DFT results

tetragonal ordered GaP₀.₄As₀.₆ (space group #119), in the In₅P₂As₃ lattice by MACE-MPA-0 (machine-learned potential) → softest optical mode frequency at q = 0 (negative if unstable) 56.50 1/cm